## HfSiO4 (I41/amd), N on O's site next to P on Si's site, charge +1, spin 1/2, about Cs symmetry, nucleus: O with 1 Si at 1.63 Å and 2 Hf at 2.11 to 2.31 Å, 2.8 Å from the atom with the most spin, mean of 2 alike
HSE06 results
¹⁷O A_iso: -7.26 MHz
anisotropic part b of the ¹⁷O hyperfine interaction (A∥ = a_iso + 2b): -4.13 MHz
spin-up minus spin-down electron count in the atom's Voronoi cell: 0.023 electrons
PAW-sphere s spin population of the atom: 0.001 electrons
local p-channel spin population (PAW-sphere projection): 0.019 electrons

## rutile tin(IV) oxide (P42/mnm, tetragonal), vanadium incorporated on the Sn sublattice, charge 0, spin 1/2, about D2h symmetry, nucleus: O with 1 V at 1.95 Å and 2 Sn at 2.10 Å, 1.95 Å from the atom with the most spin, mean of 2 alike
PBEsol on HSE06 geometries results
¹⁷O A_iso: -0.74 MHz
anisotropic part b of the ¹⁷O hyperfine interaction (A∥ = a_iso + 2b): 1.47 MHz
¹⁷O CQ: 4.78 MHz
spin-up minus spin-down electron count in the atom's Voronoi cell: -0.015 electrons

## B4 zinc monoxide, Cu–Al defect pair (Cu_{Zn}–Al_{Zn}), charge +1, spin 1/2, about Cs symmetry, nucleus: O with 1 Cu at 1.93 Å and 3 Zn at 1.97 to 1.99 Å, 1.93 Å from the atom with the most spin, mean of 2 alike
PBEsol on HSE06 geometries results
¹⁷O A_iso: -10.8 MHz
anisotropic part b of the ¹⁷O hyperfine interaction (A∥ = a_iso + 2b): -14.2 MHz
¹⁷O CQ: -1.43 MHz
spin-up minus spin-down electron count in the atom's Voronoi cell: 0.085 electrons

## α-Al2O3 (R-3c), interstitial Au, charge 0, spin 1/2, about C1 symmetry, nucleus: O with 3 Al at 1.80 to 1.90 Å and 1 Au at 2.19 Å, 2.19 Å from the atom with the most spin
HSE06 results
remark: this charge is never the stable one
¹⁷O A_iso: -137 MHz
anisotropic part b of the ¹⁷O hyperfine interaction (A∥ = a_iso + 2b): -21.4 MHz
¹⁷O CQ: -1.67 MHz
quadrupolar asymmetry parameter ηQ: 0.51
spin-up minus spin-down electron count in the atom's Voronoi cell: 0.128 electrons
PAW-sphere s spin population of the atom: 0.015 electrons

## monoclinic hafnium(IV) oxide (P21/c, monoclinic), Zr–Y defect pair (Zr_{Hf}–Y_{Hf}), charge +1, spin 1, about C1 symmetry, nucleus: O with 3 Hf at 2.06 to 2.16 Å, 2.6 Å from the atom with the most spin
DD-PBE0 on HSE06 geometries results
¹⁷O A_iso: -7.91 MHz
anisotropic part b of the ¹⁷O hyperfine interaction (A∥ = a_iso + 2b): -8.31 MHz
¹⁷O CQ: -1.45 MHz
spin-up minus spin-down electron count in the atom's Voronoi cell: 0.098 electrons

## monoclinic ZrO2 (P21/c), La on Zr's site next to N on O's site, charge +1, spin 1/2, on the O site with 3 Zr at a mean 2.09 Å, about C1 symmetry, nucleus: O with 3 Zr at 2.08 to 2.17 Å, 2.62 Å from the atom with the most spin
HSE06 results
¹⁷O A_iso: -5.13 MHz
anisotropic part b of the ¹⁷O hyperfine interaction (A∥ = a_iso + 2b): -4.90 MHz
¹⁷O CQ: 0.69 MHz
quadrupolar asymmetry parameter ηQ: 0.78
spin-up minus spin-down electron count in the atom's Voronoi cell: 0.030 electrons
PAW-sphere s spin population of the atom: 0.001 electrons

## MgO (magnesium monoxide) (Fm-3m, cubic), Ti–Ga defect pair (Ti_{Mg}–Ga_{Mg}), charge 0, spin 1/2, about C2v symmetry, nucleus: O with 5 Mg at 2.09 to 2.13 Å and 1 Ti at 2.34 Å, 2.34 Å from the atom with the most spin, mean of 2 alike
DD-PBE0 on HSE06 geometries results
remark: this charge is never the stable one
¹⁷O A_iso: 0.46 MHz
anisotropic part b of the ¹⁷O hyperfine interaction (A∥ = a_iso + 2b): -0.57 MHz
¹⁷O CQ: -0.78 MHz
spin-up minus spin-down electron count in the atom's Voronoi cell: 0.006 electrons

## ordered Hf0.5Zr0.5O2 (Pc, monoclinic), Sc–F defect pair (Sc_{Hf}–F_{O}), polar orthorhombic phase, Hf and Zr in alternate (001) planes, charge -1, spin 1/2, on the O site with 2 Hf and 1 Zr at a mean 2.11 Å, about C1 symmetry, nucleus: O with 2 Hf at 2.13 to 2.27 Å and 2 Zr at 2.14 to 2.17 Å, 2.17 Å from the atom with the most spin
HSE06 results
¹⁷O A_iso: -6.23 MHz
anisotropic part b of the ¹⁷O hyperfine interaction (A∥ = a_iso + 2b): -5.39 MHz
¹⁷O CQ: 1.20 MHz
quadrupolar asymmetry parameter ηQ: 0.85
spin-up minus spin-down electron count in the atom's Voronoi cell: 0.068 electrons
PAW-sphere s spin population of the atom: 0.001 electrons

## beta-gallium sesquioxide (C2/m, monoclinic), N–Li defect pair (N_{O}–Li_{Ga}), charge 0, spin 1/2, on the O site with 3 Ga at a mean 1.91 Å and the Ga site with 6 O at a mean 2.00 Å, about C1 symmetry, nucleus: O with 3 Ga at 1.83 to 1.94 Å, 2.83 Å from the atom with the most spin
PBEsol on HSE06 geometries results
¹⁷O A_iso: -6.65 MHz
anisotropic part b of the ¹⁷O hyperfine interaction (A∥ = a_iso + 2b): -3.86 MHz
¹⁷O CQ: 6.63 MHz
spin-up minus spin-down electron count in the atom's Voronoi cell: 0.022 electrons

## α-quartz SiO2 (P3221), P on Si's site next to S on O's site, charge 0, spin 1/2, about C1 symmetry, nucleus: O with 1 P at 1.63 Å and 1 Si at 1.64 Å, 1.63 Å from the atom with the most spin
HSE06 results
remark: this charge is never the stable one
¹⁷O A_iso: -90.2 MHz
anisotropic part b of the ¹⁷O hyperfine interaction (A∥ = a_iso + 2b): -25.9 MHz
¹⁷O CQ: -6.00 MHz
quadrupolar asymmetry parameter ηQ: 0.54
spin-up minus spin-down electron count in the atom's Voronoi cell: 0.147 electrons
PAW-sphere s spin population of the atom: 0.010 electrons

## InGaZnO4 (indium gallium zinc oxide) (P2/m, monoclinic), Mg–Li defect pair (Mg_{Zn}–Li_{Zn}), Ga and Zn ordered in rows, charge +1, spin 1, about Cs symmetry, nucleus: O with 1 Li at 1.92 Å and 3 In at 2.14 to 2.15 Å, 2.84 Å from the atom with the most spin
r2SCAN on HSE06 geometries results
remark: in a test radical the isotropic part was over 25% off the all-electron value
¹⁷O A_iso: -8.22 MHz
anisotropic part b of the ¹⁷O hyperfine interaction (A∥ = a_iso + 2b): 4.54 MHz

## tetragonal germanium(IV) oxide, W incorporated on the Ge sublattice (W_{Ge}), charge +1, spin 1/2, about D2h symmetry, nucleus: O with 2 Ge at 1.89 to 1.94 Å and 1 W at 1.94 Å, 1.94 Å from the atom with the most spin, mean of 4 alike
r2SCAN on HSE06 geometries results
remark: in a test radical the isotropic part was over 25% off the all-electron value
¹⁷O A_iso: -0.51 MHz
anisotropic part b of the ¹⁷O hyperfine interaction (A∥ = a_iso + 2b): -2.52 MHz

## anatase TiO2 (I41/amd), Co on Ti's site, charge +2, spin 3/2, about C1 symmetry, nucleus: O with 3 Ti at 1.91 to 2.00 Å, 4.21 Å from the atom with the most spin, mean of 2 alike
DD-PBE0 on HSE06 geometries results
remark: a lower, rearranged state exists
¹⁷O A_iso: -2.11 MHz
anisotropic part b of the ¹⁷O hyperfine interaction (A∥ = a_iso + 2b): -1.95 MHz
spin-up minus spin-down electron count in the atom's Voronoi cell: 0.032 electrons

## tetragonal strontium titanium trioxide, Zn incorporated on the Ti sublattice (Zn_{Ti}), charge -1, spin 1/2, about C1 symmetry, nucleus: O with 2 Ti at 1.98 to 2.10 Å and 3 Sr at 2.70 to 2.80 Å, 2.34 Å from the atom with the most spin
HSE06 results
remark: this charge is never the stable one; some of the distortion may be the host's own
¹⁷O A_iso: -48.7 MHz
anisotropic part b of the ¹⁷O hyperfine interaction (A∥ = a_iso + 2b): -65.6 MHz
¹⁷O CQ: -6.84 MHz
quadrupolar asymmetry parameter ηQ: 0.34
spin-up minus spin-down electron count in the atom's Voronoi cell: 0.414 electrons
PAW-sphere s spin population of the atom: 0.009 electrons